Computed values

At the HSE12s level, NiAs-type NbS(101̄0) surface (P6₃/mmc, hexagonal) (8.5 Å film) (remark: doubtful: it includes the strain energy of another functional's geometry) shows a surface energy of 1.02 J m-2. According to vdW-DF-cx, Mo substituting for Ti in TiRu2NiAl2 (P4mm) (1 in 4) has a D(E) averaged from about 0.4 eV below to about 0.4 eV above EF of 0.561 states/eV per atom. At the HSE06 level, GeMn₂Sc₂Si (Pmn2₁, orthorhombic) (remark: not the ground state) shows a net magnetization of 1.29 μB per atom. At the PBEsol level, a neutral Cd vacancy (site 3 of 3) in Cd3Se2Te (Fdd2) (24-atom cell) (remark: doubtful) shows a M_tot per cell of 0.321 μ_B and a highest spin moment of any atom of 0.077 μ_B. According to r²SCAN, a Tl atom occupying a Hg lattice site (site 1 of 3) in CdHg₆SeTe₆ (Imm2, orthorhombic) (1 in 12) has a ΔE_sub of 0.42 eV. At the TM level, the (001) surface of CaAuAl2 (Cmcm) (7.0 Å film) (remark: doubtful) shows a D(E) averaged from about 0.2 eV below to about 0.2 eV above EF of 0.638 states/eV per atom. At the PBEsol level, a neutral Pt vacancy (6-fold site) in Sr2CaPt8Pd (C2/m) (36-atom cell, from the pure elements) shows an E_f of 0.88 eV. According to PBEsol, neutral Nb on the Ta site in ordered Ta₀.₅Nb₀.₅Al (P4/mmm, tetragonal) (32-atom cell, from the pure elements) has an E_f of -0.15 eV. According to PET-OMat-S+D3(BJ) (machine-learned potential), Al₆As₆GaIn₃Sb₄ (C2, monoclinic) has a Voigt–Reuss–Hill shear modulus of 29.20 GPa, a Young's modulus (Voigt–Reuss–Hill average) of 75.04 GPa, a maximum zone-centre phonon frequency ω_max of the modelled cell of 354.9 cm-1, an energy relative to the composition-weighted average of Ga₂Al₃As₃Sb₂ and In₂Al₃As₃Sb₂ in their I4̄m2 forms of 0.036 meV atom⁻¹, a Hill-averaged Poisson ratio of 0.285 and an empirical Vickers hardness estimate of 4.409 GPa. According to HSE06+D3(BJ), a 2D sheet of S₅SeSn₂V (Cm, monoclinic) (2 layers) (remark: doubtful) has a CBM depth below vacuum of 6.13 eV. According to GFN1-xTB (tight binding), ordered In₀.₂₅Ga₀.₇₅As (Amm2, orthorhombic) has a V/N of 25.7 A^3/atom. According to r²SCAN+rVV10, neutral P on the Cu site in Sr₂CoCuP₂ (strontium cobalt copper phosphide) (P6̄m2, hexagonal) (24-atom cell, from the pure elements) has an E_f of 0.44 eV. According to LDA, L21 AlCo₂Ta(110) surface (6.2 Å film) has a net magnetization of 0.00 μB per atom. At the r²SCAN+SOC level, the (101̄0) surface of Mg₃Y₂Au₄ intermetallic (P3̄m1, trigonal) (8.2 Å film) (remark: doubtful: it includes the strain energy of another functional's geometry) shows a surface energy of 1.08 J m-2. According to HSE06, Br₂Cl₄Rb₂Zr(101) surface (I4/m, tetragonal) (17.9 Å film) has an E_vac − E_VBM of 7.60 eV. According to PBEsol, HfCoGe (Pnma) has an E_f of -0.74 eV per atom. At the LDA level, CaCo₂PSi(100) surface (I4mm, tetragonal) (5.7 Å film) shows a work function of 4.17 eV. At the r²SCAN level, a Ni atom occupying a Ga lattice site in CuHg₂GaSe₄ (copper mercury gallium selenide) (I4̄, tetragonal) (1 in 5) (remark: doubtful: the moment doesn't fit the electron count, so bands are partly filled on this k-mesh) shows a M_tot per cell of 2.764 μ_B and a highest spin moment of any atom of 1.302 μ_B. According to r²SCAN+D3(BJ), S₄Sn₃Te₄V (P3m1, trigonal) has a D(E) averaged from about 0.4 eV below to about 0.4 eV above EF of 0.439 states/eV per atom, a spin polarization ratio near the Fermi energy of 27.94 % and a highest spin moment of any atom of 1.665 μ_B. At the HSEsol+SOC level, a film, in (001) orientation, of RbNaMgO₂ (rubidium sodium magnesium oxide) (about 9 Å thick (on the ordered crystal's own axes), with Tl for the outermost Rb) shows a calculated smallest direct gap of 3.189 eV. According to r²SCAN, TaNb6Ru7 (C2/m) has an E_f of -0.35 eV per atom. At the r²SCAN+rVV10 level, the (11-20) surface of SrCoAsO6 (P312) (9.7 Å film) shows a calculated VBM–CBM gap of 0.59 eV. At the r²SCAN level, rock salt CrN (remark: not the ground state) shows a net magnetization of 1.47 μB per atom. According to PBEsol, CdS₂Se₃Zn₄(112̄0) surface (R3m, rhombohedral) (6.0 Å film) has a surface energy of 0.45 J m-2.